- Pt4Pd5Ge4 [P-1], neutral platinum vacancy (V_{Pt}), 26-atom cell, from the pure elements: DFT (LDA) (remark: doubtful: it includes the strain energy of another functional's geometry) E_f 1.12 eV
- HfZrTa2Te8 [P-3m1], tellurium-site sulfur (S_{Te}) (site 1 of 4), 1 in 24: r²SCAN+D3(BJ)-ATM DOS near EF (about ±0.4 eV) 0.446 states/eV per atom